{"compound": "RuRhAl", "space_group": "Cmcm", "system": "on the lattice of RuCoAl", "method": "r2SCAN", "mean NN distance [Å]": 2.475, "average distance from the Rh site to its 14 nearest neighbors [Å]": 2.727}
{"compound": "Zr2PtNiGe2", "space_group": "P-4m2", "system": "lattice parameters set to Ti2PtNiGe2 values", "method": "r2SCAN", "mean NN distance [Å]": 2.471, "average distance from the Zr site to its 10 nearest neighbors [Å]": 2.742}
{"compound": "YLuAl2O6", "space_group": "R-3", "system": "lattice parameters set to YScAl2O6 values", "method": "r2SCAN", "mean NN distance [Å]": 1.896, "average distance from the Lu site to its 6 nearest neighbors [Å]": 2.166}
{"compound": "manganese aluminum", "space_group": "Pm-3m", "system": "(111) in-plane biaxial strain of +2%, no out-of-plane cell relaxation", "method": "r2SCAN", "mean NN distance [Å]": 2.630, "shortest bond length from Al to its first coordination sphere [Å]": 2.630, "longest Al–neighbour distance in the first coordination sphere [Å]": 2.677}
{"compound": "AuAgF6", "space_group": "P312", "method": "r2SCAN", "remark": "doubtful", "mean NN distance [Å]": 1.989}
{"compound": "KSrHgAs", "space_group": "F-43m", "system": "on the lattice of KSrHgSb", "method": "r2SCAN", "mean NN distance [Å]": 3.509, "average distance from the As site to its 8 nearest neighbors [Å]": 3.509}
{"compound": "Ba3CaSe4", "space_group": "P4/mmm", "system": "-4.5% strain along [110], no Poisson relaxation", "method": "r2SCAN", "mean NN distance [Å]": 3.093, "shortest bond length from Ba to its first coordination sphere [Å]": 3.114, "longest Ba–neighbour distance in the first coordination sphere [Å]": 3.416}
{"compound": "Ca2IrNi", "space_group": "R3m", "system": "lattice parameters set to Sr2IrNi values", "method": "r2SCAN+D3(BJ)", "mean NN distance [Å]": 2.699, "average distance from the Ca site to its 6 nearest neighbors [Å]": 2.998}
{"compound": "CaMgRh2C2", "space_group": "Fmmm", "system": "on the lattice of CaMgRh2N2", "method": "PBEsol", "mean NN distance [Å]": 2.029, "average distance from the C site to its 2 nearest neighbors [Å]": 1.864}
{"compound": "Mg3ZnO4", "space_group": "P-6m2", "system": "+3% strain along [11-20], no Poisson relaxation", "method": "r2SCAN", "mean NN distance [Å]": 2.035, "shortest bond length from O to its first coordination sphere [Å]": 2.035, "longest O–neighbour distance in the first coordination sphere [Å]": 2.137}
{"compound": "MgCd4Se5", "space_group": "R3m", "system": "(0001) in-plane biaxial strain of +2.4%, no out-of-plane cell relaxation", "method": "HSE06", "mean NN distance [Å]": 2.670, "shortest bond length from Se to its first coordination sphere [Å]": 2.606, "longest Se–neighbour distance in the first coordination sphere [Å]": 2.701}
{"compound": "BaAu2Sn2", "space_group": "I4/mmm", "system": "lattice parameters set to BaAu2Ga2 values", "method": "r2SCAN", "mean NN distance [Å]": 2.839, "average distance from the Sn site to its 4 nearest neighbors [Å]": 2.708}